compound; symmetry; system; functional; remark; result; experimental value
Mg2Cd2SeTe3; R3m; Hg substituting for Cd (next to 4 Te), 1 in 8; HSE06; -; "calculated widest gap near the Fermi level 1.425 eV; calculated gap between filled and empty levels 1.425 eV"; -
SrTiO3 (strontium titanium oxide); P21/m; (010) slab, 3.8 Å film; HSE12s; -; calculated smallest direct gap 5.295 eV; bulk SrTiO3 (cubic perovskite, Pm-3m): smallest direct gap = 3.75 eV
aluminum scandium indium nitride (AlSc2InN4); P2/m; -; PBEsol; -; volume 10.9 Å³/atom; -
Zr2Pd9Zn; P4/mmm; Ti substituting for Zr, 1 in 4; HSE06; -; substitution energy 1.00 eV; -
intermetallic U2Ru2Sn; P4/mbm; (100) slab, 11.2 Å film; r2SCAN+SOC; doubtful: it includes the strain energy of another functional's geometry; surface energy 1.75 J/m2; -
molybdenum nickel silicide (MoNi2Si3); R3m; (11-20) slab, 3.7 Å film; PET-OMat-S (machine-learned potential); -; surface energy 1.56 J/m2; -
intermetallic ScAgGa; P63/mmc; -; PET-MAD-S 1.6 (machine-learned potential); -; volume 18.4 Å³/atom; -
YbNiSb half-Heusler; -; Co-for-Ni substitution, 1 in 8; optB88-vdW; doubtful: it includes the strain energy of another functional's geometry; substitution energy 0.80 eV; -